DFT results

| Formula | Symmetry | Theory | Result |
|---|---|---|---|
| rhombohedral RaSrSe₂ | No. 166 | r²SCAN+rVV10 shifted to the HSE06 gap | long-wavelength limit of the optical refractive index n_∞ 2.18; optical permittivity ε_opt 4.74; optical constant n at 589 nm 2.29; double refraction at long wavelengths 0.011; birefringence value (Δn) at λ = 589 nm 0.018; Abbe number V_d 13 |
| triclinic C₂₄H₂₄MnN₂O₈ | No. 2 | r²SCAN+rVV10 shifted to the HSE06 gap | long-wavelength limit of the optical refractive index n_∞ 1.80; optical permittivity ε_opt 3.24; optical constant n at 589 nm 1.85; double refraction at long wavelengths 0.496; birefringence value (Δn) at λ = 589 nm 0.579; direct absorption onset at α = 1 μm⁻¹ 2.70 eV |
| SrNiUSe3 | Cmcm | r²SCAN shifted to the HSE06 gap | long-wavelength limit of the optical refractive index n_∞ 3.22; optical permittivity ε_opt 10.4; optical constant n at 589 nm 2.97; double refraction at long wavelengths 0.594; birefringence value (Δn) at λ = 589 nm 0.383; direct absorption onset at α = 1 μm⁻¹ 1.14 eV |
| rhombohedral Ba₃Ta₂S₈ | No. 166 | r²SCAN+rVV10 shifted to the HSE06 gap | long-wavelength limit of the optical refractive index n_∞ 2.37; optical permittivity ε_opt 5.62; optical constant n at 589 nm 2.53; double refraction at long wavelengths 0.007; birefringence value (Δn) at λ = 589 nm 0.025; Abbe number V_d 11 |
| orthorhombic Na₂ErWO₄(PO₄) | No. 73 | r²SCAN shifted to the HSE06 gap | long-wavelength limit of the optical refractive index n_∞ 1.70; optical permittivity ε_opt 2.91; optical constant n at 589 nm 1.73; double refraction at long wavelengths 0.039; birefringence value (Δn) at λ = 589 nm 0.041; Abbe number V_d 48 |
| triclinic C₁₀H₁₈CuN₄O₁₄P₄ | No. 2 | r²SCAN+rVV10 shifted to the HSE06 gap | long-wavelength limit of the optical refractive index n_∞ 1.64; optical permittivity ε_opt 2.69; optical constant n at 589 nm 1.66; double refraction at long wavelengths 0.123; birefringence value (Δn) at λ = 589 nm 0.129; Abbe number V_d 51 |
| triclinic Ca₄Ti₃SnSi₄O₂₀ | No. 2 | r²SCAN shifted to the HSE06 gap | long-wavelength limit of the optical refractive index n_∞ 1.88; optical permittivity ε_opt 3.53; optical constant n at 589 nm 1.92; double refraction at long wavelengths 0.117; birefringence value (Δn) at λ = 589 nm 0.132; Abbe number V_d 33 |
| triclinic RbRa₂Fe₂F₉ | No. 1 | r²SCAN+U shifted to the HSE06 gap | long-wavelength limit of the optical refractive index n_∞ 1.59; optical permittivity ε_opt 2.51; optical constant n at 589 nm 1.60; double refraction at long wavelengths 0.006; birefringence value (Δn) at λ = 589 nm 0.006; Abbe number V_d 74 |